First-principles data

NaLi<sub>2</sub>PS<sub>4</sub> (space group I-42m) by DFT (r2SCAN) -> calculated band gap 2.9 eV
ThNiIn (space group P-62m) by DFT (r2SCAN) -> imaginary part of the dielectric constant due to interband transitions at 3 eV 15, imaginary part of the dielectric constant due to interband transitions at 5 eV 8.1
C28H38Br2Cu2N2P2PtS2 (space group P-1) by r2SCAN+rVV10 -> ⟨V<sub>Bader</sub>⟩(S) 26.5 Å³, ⟨V<sub>Bader</sub>⟩(Br) 36.7 Å³
La<sub>3</sub>Ir<sub>2</sub>Ga<sub>3</sub> (space group Cmcm) by DFT (r2SCAN) -> plasma frequency 3.23 eV, Fermi-surface rms average of v<sub>F</sub> 3.61 ×10⁵ m/s, ρ·λ 17.9 ×10⁻¹⁶ Ω m², ω<sub>p</sub>,min 2.83 eV, ω<sub>p</sub>,max 3.90 eV, product of bulk resistivity and mean free path (ρ<sub>0λ</sub>) along the optimal axis 12.6 ×10⁻¹⁶ Ω m²
Ti<sub>2</sub>NbSi<sub>6</sub> (space group C222) by DFT (r2SCAN) -> E<sub>form</sub> -0.5 eV per atom
Er<sub>2</sub>Fe<sub>2</sub>Si<sub>2</sub>C (space group C2/m) by DFT (r2SCAN) -> electric field gradient V<sub>zz</sub> at Fe -2.75 ×10²¹ V/m², η<sub>Q</sub>(Fe) 0.60, electric field gradient V<sub>zz</sub> at Si 3.68 ×10²¹ V/m², η<sub>Q</sub>(Si) 0.74, electric field gradient V<sub>zz</sub> at C -2.88 ×10²¹ V/m², η<sub>Q</sub>(C) 0.46
Na<sub>2</sub>Ni<sub>2</sub>PtO<sub>6</sub> (space group C2/m) by r2SCAN+U -> average Na Bader charge 0.88 e, average Ni Bader charge 1.43 e, average Pt Bader charge 1.59 e, average O Bader charge -1.03 e
Ni2Pt3Au (space group P4/mmm) by DFT (r2SCAN) -> average Ni Bader charge 0.48 e, average Pt Bader charge -0.33 e, average Au Bader charge 0.01 e